Task: estimate the HSE06+D3(BJ) result for rhombohedral MgAcSiBr in R3̄m (in the unit cell of MgAcGeBr).
Answer: wavenumber of the lowest-lying optical phonon at the Brillouin zone centre (negative if imaginary) 38.96 cm⁻¹

Task: estimate the r²SCAN result for tetragonal FeCu₄S₄ in I4̄2m (uniaxial strain ∥ [001]: +3%, transverse dimensions constant) (remark: without LO-TO splitting).
Answer: highest-frequency Γ mode without LO–TO splitting 351 cm⁻¹